Computed values

| Crystal | Space group | Case | Theory | Remark | Result |
|---|---|---|---|---|---|
| hydrolysis of the Si–O bond in the SiO$_2$ cluster model Si(OSiH$_3$)(OH)$_2$-OSiH$_3$ by H2O in aqueous solution | - | 2 further explicit waters, in pure water, associative path | ωB97M-V/C-PCM//B3LYP-D4 | this method missed its lab check | effective activation Gibbs energy at 25 °C (maximum rise above the lowest preceding minimum, reactants included) 98.1 kJ mol⁻¹; lg(k/s⁻¹) per bond from Eyring theory in pure H2O at 25 °C -4.4 |
| rutile TiO$_2$ | P4$_2$/mnm, No. 136 | nickel incorporated on the titanium sublattice, charge -2, spin 1, about D2h symmetry, nucleus: Ti with 6 O at 1.87 to 2.01 Å, 2.9 Å from the atom with the most spin, mean of 2 alike | PBEsol on HSE06 geometries | hardly checked against measurements for such a metal | A$_{iso}$(⁴⁷Ti) 0.45 MHz; ⁴⁷Ti anisotropic hyperfine coupling b (A∥ = a + 2b) -0.15 MHz |